Computed values

crystal; system; theory; remark; result
N on O's site in amorphous In-Ga oxide (In:Ga = 3:1); at an O site originally bonded to Ga at 1.84 Å, Ga at 1.98 Å, In at 2.24 Å, In at 2.43 Å; r²SCAN; "a learned potential made the glass; not checked against measurements, and a related check on crystals missed; the RPA puts such levels lower in energy; one site in one model"; (+1/−1) CTL below the CBM 0.16 eV
V_O in low-density a-InGaZnO₄ (5.24 g/cm³); number of atoms: 168, sample index: 7; HSE06 (relaxed in HSE06); "a learned potential made the glass; not checked against measurements; the RPA puts such levels lower in energy"; depth of the thermodynamic transition level ε(+2/0) below the CBM, using the most stable site for each charge 0.21 eV
peroxide O-O dimer (self-trapped holes, defect charge +2) in amorphous Ga-Zn-O (1:5 Ga:Zn); mean value for sites at the upper edge of the valence band; r²SCAN; "a learned potential made the glass; not checked against measurements, and a related check on crystals missed"; "(+2/0) CTL below the CBM 1.66 eV; (+2/0) CTL above the VBM -0.32 eV"
free-standing hexagonal BN monolayer with one B atom replaced by Be; -; dielectric-dependent range-separated hybrid r²SCAN; "depends on the cell's size; the conduction band edge is a weakly bound state; such values missed their lab check"; (+1/0) CTL below the CBM 7.35 eV
O interstitial in amorphous In-Ga-Zn-O (In:Ga:Zn = 1:3:6); at a site where it rests at charge 0 as a peroxide ion, with O bonded to Ga at 1.93 Å, Ga at 1.95 Å, and O bonded to Zn at 1.97 Å, Zn at 2.05 Å; DD-PBE0; "a learned potential made the glass; not checked against measurements, and a related check on crystals missed; a single hole may be bound too weakly; one site in one model; includes a lasting rearrangement of the glass"; "(0/−1) CTL below the CBM 1.59 eV; (−1/−2) CTL below the CBM 1.77 eV; (0/−1) CTL above the VBM 2.35 eV; (−1/−2) CTL above the VBM 2.17 eV"
oxygen interstitial defect in a-Ga-Zn-O, Ga/Zn = 1/2; site with a peroxide configuration at q = 0, O–Ga = 1.89 Å and O–Zn = 1.98 Å on one O, O–Zn = 1.96 and 1.98 Å on the other; HISS; "a learned potential made the glass; not checked against measurements, and a related check on crystals missed; a single hole may be bound too weakly; one site in one model"; "(0/−1) CTL below the CBM 1.48 eV; (−1/−2) CTL below the CBM 1.85 eV; (0/−1) CTL above the VBM 2.34 eV; (−1/−2) CTL above the VBM 1.97 eV"
interstitial H in amorphous In-Ga-Zn oxide (In:Ga:Zn = 1:3:2); 168-atom sample no. 8; HSE06; "a learned potential made the glass; not checked against measurements; the RPA puts such levels lower in energy"; "(+1/-1) transition level below the conduction band minimum (most stable site for each charge state, hydride only for charge -1) -0.55 eV; depth of the thermodynamic transition level ε(+1/-1) below the CBM, using the most stable site for each charge -0.02 eV"
interstitial O₂ molecule in amorphous In-Ga-Zn oxide (In:Ga:Zn = 2:1:1); at a void-edge site hosting molecular O₂ (S = 1) at q = 0, one O coordinated to Zn at 2.49 Å and the other to no metal; HISS; "a learned potential made the glass; not checked against measurements, and a related check on crystals missed; one site in one model"; "(0/−2) CTL below the CBM 0.88 eV; (0/−1) CTL below the CBM 1.10 eV; (−1/−2) CTL below the CBM 0.66 eV"
peroxide center from intrinsic hole trapping (q = +2) in amorphous indium-gallium-zinc oxide with a metal atom ratio of 4:1:1; on atoms within a few Å of an O site at the top of the valence band, originally bonded to Zn at 2.01 Å, Zn at 2.02 Å, In at 2.13 Å, In at 2.27 Å; DD-PBE0; "a learned potential made the glass; not checked against measurements, and a related check on crystals missed; one site in one model"; "(+2/0) CTL below the CBM 1.41 eV; (+2/0) CTL above the VBM 1.44 eV"
N dopant at the O site of amorphous Ga-Zn-O with cation ratio Ga:Zn = 2:1; on a threefold-coordinated O site with Ga neighbors at 1.85, 1.90 and 1.90 Å in the pristine host; HSE06 (relaxed in HSE06); "a learned potential made the glass; not checked against measurements, and a related check on crystals missed; one site in one model"; "(+1/0) CTL below the CBM 1.30 eV; (0/−1) CTL below the CBM 1.80 eV; (+1/−1) CTL above the VBM 1.76 eV; (+1/0) CTL above the VBM 2.01 eV; (0/−1) CTL above the VBM 1.51 eV"
interstitial O in amorphous In-Ga-Zn oxide (In:Ga:Zn = 1:4:1); at a site where it rests at charge 0 as a peroxide ion, with O bonded to Ga at 1.90 Å, Zn at 2.00 Å, and O bonded to Ga at 2.00 Å, Ga at 2.18 Å; HISS; "a learned potential made the glass; not checked against measurements, and a related check on crystals missed; one site in one model"; "(0/−2) CTL below the CBM 2.29 eV; (0/−2) CTL above the VBM 1.65 eV"
one Cl atom replacing one O atom in amorphous In-Ga-Zn oxide (In:Ga:Zn atomic ratio 1:1:4); O site, first-shell Zn at 1.94, 1.99, 2.01 and 2.02 Å in the undefected cell; HSE06; "a learned potential made the glass; not checked against measurements; one site in one model; may include the glass's own relaxation"; (+1/−1) CTL below the CBM -0.88 eV
oxygen interstitial defect in a-In-Ga-O, In/Ga = 2/1; peroxide configuration when the defect charge is 0, one O coordinated to In at 2.14 and 2.15 Å, the other to In at 2.27, 2.28 and 2.63 Å; HSE06; "a learned potential made the glass; not checked against measurements, and a related check on crystals missed; a single hole may be bound too weakly; one site in one model; includes a lasting rearrangement of the glass; a lower form of another sort isn't counted"; "(0/−1) CTL below the CBM -0.23 eV; (0/−1) CTL above the VBM 2.49 eV"
oxygen interstitial defect in a-In-Zn-O, In/Zn = 2/1; at a site where it rests at charge 0 as a peroxide ion, with O bonded to In at 2.18 Å, In at 2.28 Å, In at 2.38 Å, In at 2.59 Å, and O bonded to In at 2.23 Å, In at 2.33 Å, In at 2.49 Å; HSE06; "a learned potential made the glass; not checked against measurements, and a related check on crystals missed; the RPA puts such levels lower in energy; one site in one model"; (0/−2) CTL below the CBM 0.66 eV
Cl occupying the oxygen site in a-Ga₂O₃; on a threefold-coordinated O site with Ga neighbors at 1.90, 1.90 and 1.98 Å in the pristine host; HISS; "a learned potential made the glass; not checked against measurements; one site in one model"; (+1/−1) CTL below the CBM 0.10 eV
one F atom replacing one O atom in amorphous In-Ga-Zn oxide (In:Ga:Zn atomic ratio 10:1:1); on O site, pre-defect bond distances to Ga/In/In = 1.84/2.04/2.14 Å; r²SCAN; "a learned potential made the glass; not checked against measurements; one site in one model; in a larger cell the conduction band may take its electrons; includes a lasting rearrangement of the glass"; (+1/−1) CTL below the CBM -0.88 eV